Within r2SCAN+rVV10 shifted to the HSE06 gap, Fr2KNbTe4 (#121) is found to have a real part of the refractive index at 589 nm with the electric field perpendicular to c of 2.90 and a c-axis refractive index at 589 nm of 2.93. Within r2SCAN meta-GGA, Sc2CoRu (#225) is found to have an average Bader charge of Sc of 1.46 e, an average Bader charge of Co of -1.06 e and an average Bader charge of Ru of -1.86 e. Within HSE06 hybrid DFT, MgCl2·2H2O (C2/m) is found to have a calculated band gap of 6.96 eV. Within r2SCAN+U, U2ClF6 (#12) is found to have a F 2p orbital occupancy per atom of 5.5 and a DOS-weighted average of E − E_VBM over occupied F 2p states of -6.13 eV.